CdZnNCl (P3m1)
functional: PET-OMat-S+D3(BJ) (machine-learned potential)
lowest optical phonon at the zone centre (negative if imaginary): 30.54 cm⁻¹

tetragonal BeCaO2 (beryllium calcium oxide) (I-42d, tetragonal)
functional: MACE-MPA-0 (machine-learned potential)
lowest optical phonon at the zone centre (negative if imaginary): 131.3 cm⁻¹